Computed values

A neutral S monovacancy (4-fold site) in Li₆SiWS₈ (P-42m) (32-atom supercell, referenced to the pure elements) was studied in PET-OMat-S (machine-learned potential), where its ΔEf equals 1.65 eV.